Co3 Mn1 Se2 Te2 (Cmm2) / PBEsol / longitudinal wave speed c_L in a polycrystal: 3.493 km/s / S-wave velocity of the polycrystalline material: 1.653 km/s / elastic Debye temperature θ_D: 207.9 K
UPt4Cu (F-43m) / PET-OMat-S (machine-learned potential) / longitudinal wave speed c_L in a polycrystal: 4.182 km/s / S-wave velocity of the polycrystalline material: 2.253 km/s / elastic Debye temperature θ_D: 288.5 K
CuInSn (F-43m) / PET-MAD-S 1.6 (machine-learned potential) / longitudinal wave speed c_L in a polycrystal: 3.495 km/s / S-wave velocity of the polycrystalline material: 1.718 km/s / elastic Debye temperature θ_D: 207.1 K
As2 Cs1 Mg3 P1 Zn1 (Pmm2) / PBEsol / longitudinal wave speed c_L in a polycrystal: 3.800 km/s / S-wave velocity of the polycrystalline material: 2.128 km/s / elastic Debye temperature θ_D: 242.3 K
Cs3 H1 O4 S1 (P-43m), constrained to the Cs3SO4F lattice / SevenNet-l3i5 (machine-learned potential) / longitudinal wave speed c_L in a polycrystal: 3.204 km/s / S-wave velocity of the polycrystalline material: 1.770 km/s / elastic Debye temperature θ_D: 203.1 K
Mo5 Zr3 (Im-3m) / SevenNet-l3i5 (machine-learned potential) / longitudinal wave speed c_L in a polycrystal: 4.996 km/s / S-wave velocity of the polycrystalline material: 1.779 km/s / elastic Debye temperature θ_D: 229.7 K
Au1 Ni3 O1 (Pm-3m) / PET-MAD-S 1.6 (machine-learned potential) / longitudinal wave speed c_L in a polycrystal: 5.031 km/s / S-wave velocity of the polycrystalline material: 2.317 km/s / elastic Debye temperature θ_D: 346.9 K
N1 Na9 Te3 (Pm-3m) / PET-MAD-S 1.6 (machine-learned potential) / longitudinal wave speed c_L in a polycrystal: 3.811 km/s / S-wave velocity of the polycrystalline material: 2.272 km/s / elastic Debye temperature θ_D: 254.7 K